Compound; Symmetry; Case; Theory; Remark; Result; measured
Ga6Se5S; Cm; -; PBE+D3(BJ); -; hole effective mass (harmonic mean over directions) 0.249 m₀; -
ordered W0.25Mo0.75S2; -; isolated sheet, +4.5% uniaxial strain along a shortest lattice vector; DFT-PBE; -; hole effective mass (harmonic mean over directions) 1.955 m₀; -
ZrSiN2O; P21; -; DFT-r2SCAN; -; "hole effective mass (harmonic mean over directions) 2.673 m₀; Voigt–Reuss–Hill shear modulus 40.72 GPa; Hill Young's modulus E_H 103.6 GPa; Poisson's ratio (Hill) 0.272; longitudinal sound velocity v_l (polycrystalline) 6.131 km s⁻¹"; -
LaMg4NaSb4; #10; -; BLYP+D3; -; hole effective mass (harmonic mean over directions) 0.260 m₀; -
Sr2ZrSnO6; I4/m; -; DFT-PBE; doubtful; hole effective mass (harmonic mean over directions) 2.489 m₀; -
Ca2MgHgN2I2; Cmm2; -; DFT-PBEsol; doubtful; hole effective mass (harmonic mean over directions) 1.602 m₀; -
ZrHf2S6; #12; -; DFT-PBEsol; -; hole effective mass (harmonic mean over directions) 0.619 m₀; -
Sb2Se3; -; isolated sheet; DFT-r2SCAN; -; hole effective mass (harmonic mean over directions) 0.570 m₀; -
GaAl2B3N6; Cm; -; vdW-DF-C09; doubtful; hole effective mass (harmonic mean over directions) 0.789 m₀; -
SnHfSSe3; #156; +1% biaxial strain in the (0001) plane; r2SCAN+D3(BJ); -; "hole effective mass (harmonic mean over directions) 0.306 m₀; E_strained − E_unstrained 2.185 meV/atom; average in-plane stress (σ_xx + σ_yy)/2 (tensile > 0) 1.438 GPa"; -
FeLiP2O7; #4; -3% uniaxial strain along [001]; DFT-PBE; "not the ground state; doubtful"; hole effective mass (harmonic mean over directions) 1.676 m₀; -
ordered Ge1.5Si1.5N4; #44; +2% biaxial strain in the (001) plane; DFT-PBE; -; "hole effective mass (harmonic mean over directions) 0.745 m₀; E_strained − E_unstrained 9.838 meV/atom; average in-plane stress (σ_xx + σ_yy)/2 (tensile > 0) 8.368 GPa"; -
Sn4GeSiO8; P3m1; -; RPBE; doubtful; hole effective mass (harmonic mean over directions) 0.896 m₀; -
Ga2In4P3As3; #8; -1.5% biaxial strain in the (001) plane, other dimensions held; optB86b-vdW; -; hole effective mass (harmonic mean over directions) 0.082 m₀; -
scheelite WSrO4; #88; +1.2% uniaxial strain along [001]; optB88-vdW; -; hole effective mass (harmonic mean over directions) 2.440 m₀; -
ordered Al0.5Ga1.5O3; #146; -; DFT-r2SCAN; -; hole effective mass (harmonic mean over directions) 1.460 m₀; -
CdS; #119; on the lattice of MnS; DFT-PBE; -; "hole effective mass (harmonic mean over directions) 0.311 m₀; Γ-point frequency of the computational cell's topmost phonon branch 384.7 cm-1"; unstrained CdS (P63mc): hole mass = 0.8 m_e (300 K)
MgCdZn2O4; Ima2; -; DFT-PBEsol; -; "hole effective mass (harmonic mean over directions) 0.553 m₀; energy relative to the ordered Pm structure -0.325 meV/atom"; -
Mg4NAsCl2; I-4m2; -; DFT-PBEsol; doubtful; hole effective mass (harmonic mean over directions) 0.775 m₀; -
Y2GaN3; #156; -; DFT (LDA); -; hole effective mass (harmonic mean over directions) 2.261 m₀; -
Zn3Mg4O7; #166; -1.5% uniaxial strain along [1-100]; DFT-r2SCAN; -; "hole effective mass (harmonic mean over directions) 1.296 m₀; E_strained − E_unstrained 1.947 meV/atom; uniaxial stress σ (positive in tension) -4.281 GPa"; -
PbAg2AsI; #156; -; PBE+D3; -; "hole effective mass (harmonic mean over directions) 0.268 m₀; Voigt–Reuss–Hill shear modulus 6.71 GPa; Hill Young's modulus E_H 18.89 GPa; C11 49.48 GPa; C12 31.11 GPa"; -
ordered GeTe0.5Se0.5; -; isolated sheet, +2% uniaxial strain along a shortest lattice vector; RPBE; -; hole effective mass (harmonic mean over directions) 0.235 m₀; -
B3P2As; I-4m2; -; r2SCAN+D3(BJ); -; hole effective mass (harmonic mean over directions) 0.250 m₀; -
cubic perovskite ZrBaO3; -; -; RPBE; doubtful; hole effective mass (harmonic mean over directions) 1.313 m₀; -
GeSiN2O; #8; -1% biaxial strain in the (001) plane; DFT (LDA); doubtful; hole effective mass (harmonic mean over directions) 3.066 m₀; -
ordered Mo0.25W0.75S2; #44; -2% biaxial strain in the (010) plane; PBE+D3(BJ); -; "hole effective mass (harmonic mean over directions) 0.752 m₀; E_strained − E_unstrained 13.83 meV/atom; average in-plane stress (σ_xx + σ_yy)/2 (tensile > 0) -6.427 GPa"; -
MgGeAs2; #33; -; r2SCAN+D3(BJ); -; hole effective mass (harmonic mean over directions) 0.253 m₀; -
vacancy-ordered double perovskite Rb2TeCl6; #225; -1.2% biaxial strain in the (001) plane; GLLB-SC; doubtful; hole effective mass (harmonic mean over directions) 2.342 m₀; -
Cd3S2Se; #157; -; DFT-PBEsol; -; hole effective mass (harmonic mean over directions) 0.262 m₀; -
In5LiSe8; #216; -; DFT-r2SCAN; doubtful: the gap is so narrow that the bands may be inverted; hole effective mass (harmonic mean over directions) 0.817 m₀; -
Zr2LaKO6; #25; -; DFT-PBE; doubtful; hole effective mass (harmonic mean over directions) 2.131 m₀; -